First-principles data

[HSE06] ordered Na0.5Li0.5CuHf2Se5 in Amm2 (remark: doubtful: it includes the strain energy of another functional's geometry): formation energy referenced to the Cmcm phases of NaCuHf2Se5 and LiCuHf2Se5 = 0.602 meV atom⁻¹